Simulation summary

[DFT-PBEsol] ordered Ni₂Ge₀.₅Si₀.₅ (space group Pmn2₁, orthorhombic), (0 1 0)-oriented surface, 10.0 Å thick: surface energy = 2.17 J/m2
[DFT-PBEsol] ordered AuZn₀.₇₅Cd₀.₂₅ (space group R3̄m, rhombohedral): density of states within about 0.4 eV of the Fermi level = 0.300 states/eV per atom, energy of mixing from AuCd and AuZn in the R-3m structure = 23.83 meV/atom
[DFT-PBE] Ca1 Pb1 (space group P4/mmm, tetragonal): volume = 30.3 Å³/atom
[DFT (r2SCAN)] ordered Sn₀.₅Ge₀.₂₅Si₀.₂₅ (space group C2/m, monoclinic), (1 1 0)-oriented surface, H-terminated 6.1 Å slab: ionization potential = 5.30 eV
[DFT (LDA)] Fe1 Ni1 (space group P4/nmm, tetragonal), (1 1 0)-oriented surface, 5.3 Å thick: theoretical band gap = 0.00 eV
[DFT-PBE] Cu2Sb-type diiron arsenide: formation energy = -0.07 eV/atom
[PET-OMat-S (machine-learned potential)] LaIrGe3 (space group I4mm), (100) surface, 11.2 Å film: surface energy = 0.92 J/m2
[PBE+D3(BJ)] ordered GaSe₀.₅S₀.₅ (space group P3m1, trigonal), Ge incorporated on the Ga sublattice (Ge_Ga) (site 4 of 4), on 1 of 16 sublattice sites (remark: doubtful: the moment doesn't fit the electron count, so bands are partly filled on this k-mesh): theoretical gap between filled and empty levels = 0.000 eV
[r²SCAN+rVV10] Ni1 Pt1 Si2 (space group Pm, monoclinic), neutral Si-site vacancy (V_Si) (next to 2 Ni, 4 Pt and 4 Si), supercell size: 24 atoms: density of states within about 0.4 eV of the Fermi level = 0.206 states/eV per atom
[DFT-PBEsol] Bi1 In2 Sb1, Sn incorporated on the Bi sublattice (Sn_Bi) (site 2 of 3) in a sheet, on 1 of 6 sublattice sites: substitution energy = 0.32 eV
[MACE-MPA-0 (machine-learned potential)] ordered W₀.₅Mo₀.₅S₀.₅Te₁.₅ (space group P3m1, trigonal), neutral Mo-on-W antisite defect (Mo_W), 24-atom supercell, elemental reference states (remark: doubtful: it includes the strain energy of another functional's geometry): formation energy = -0.32 eV
[DFT-PBEsol] Co1 Ge2 Pd1 (space group P2₁, monoclinic), (0 0 1)-oriented surface, 14.6 Å thick: work function = 4.59 eV
[MS2] Cs2 Pt3 Se4 (space group Fmmm, orthorhombic) (remark: doubtful: it includes the strain energy of another functional's geometry): formation energy = -0.69 eV/atom
[DFT-PBE] YAlO3 (space group R-3c), (11-20) surface, 8.0 Å film: surface energy = 1.22 J/m2
[DFT-PBE] Cl6 K2 La1 Li1 (space group Fm3̄m, cubic): volume = 30.1 Å³/atom
[DFT (LDA)] ordered SnS₁.₅Se₀.₅ (space group Imm2, orthorhombic), Cl incorporated on the Se sublattice (Cl_Se), on 1 of 4 sublattice sites: theoretical widest gap near the Fermi level = 0.494 eV, theoretical gap between filled and empty levels = 0.000 eV
[WC] C1 Ge3 Si4 (space group P4̄3m, cubic) (remark: doubtful: it includes the strain energy of another functional's geometry): energy of mixing from SiGe and SiC in the F-43m structure = 253.4 meV/atom
[DFT (r2SCAN)] Cd3S2Se (space group Cm): formation energy = -0.80 eV/atom
[PW91] Ge2 Si4 W3 (space group C2/m, monoclinic), (0 1 0)-oriented surface, 4.6 Å thick (remark: doubtful: it includes the strain energy of another functional's geometry): surface energy = 1.95 J/m2
[optB86b-vdW] C1 Hf1 K4 S6 (space group Imm2, orthorhombic), (0 1 0)-oriented surface, 17.0 Å thick: electron affinity = 2.97 eV
[DFT-PBEsol] Cs3CuO (space group P63/mmc), F substituting for O, 1 in 6: lattice constant a = 7.811 Å, lattice constant c = 6.921 Å, mean distance from the doped site to its 6 nearest neighbours = 2.885 Å, change in volume per atom = 0.421 %
[MACE-MPA-0 (machine-learned potential)] β-NiMn, (1 1 0)-oriented surface, 8.3 Å thick: surface energy = 1.70 J/m2
[PET-MAD-S 1.6 (machine-learned potential)] ordered In₀.₈Al₀.₂P₀.₂As₀.₈ (space group Cm, monoclinic), neutral In-site vacancy (V_In) (site 1 of 4), 30-atom supercell, elemental reference states: formation energy = 3.94 eV
[DFT-PBEsol] C14 Laves phase BaMg₂, (101̄0)-oriented surface, 11.4 Å thick: work function = 2.47 eV
[DFT (LDA)] zinc-blende GaN (space group F-43m), (110) surface, 11.1 Å film: electron affinity = 4.32 eV [measured: GaN (wurtzite, P63mc): electron affinity = 4.2 eV]
[DFT-PBE] dihafnium sulfide (Hf₂S) (space group P6₃/mmc, hexagonal): formation energy = -1.03 eV/atom
[hybrid DFT (HSE06)] S4 Sn1 Ti1, (110)-cut slab, ≈8-Å-thick layer with the outermost S substituted by Te, indices in the ordered crystal's lattice basis: electron affinity = 5.22 eV
[PBE+D3] AlNO4 (space group I-4), (100) surface, 4.6 Å film: electron affinity = 4.61 eV
[DFT-PBEsol] WC-type niobium mononitride, (112̄0)-oriented surface, 7.4 Å thick: theoretical band gap = 0.00 eV [measured: bulk NbN (phase not stated): band gap = 0 eV (a metal, no gap)]
[DFT-PBEsol] Cu1 O8 Rh4 Zn1 (space group F4̄3m, cubic): density = 7.263 g/cm³, mean distance to the nearest neighbour = 2.007 Å, lattice constant a = 8.487 Å, mean distance from Zn to its 4 nearest neighbours = 1.988 Å, mean distance from Cu to its 4 nearest neighbours = 2.014 Å
[DFT-PBE] ordered Zr₀.₅Ti₀.₅Ge (space group Amm2, orthorhombic): density of states within about 0.2 eV of the Fermi level = 0.454 states/eV per atom, mean Fermi velocity = 3.669 10⁵ m/s
[DFT-PBEsol] TaNb2N3 (space group P-6m2), neutral Nb vacancy, 24-atom cell: density of states within about 0.4 eV of the Fermi level = 0.298 states/eV per atom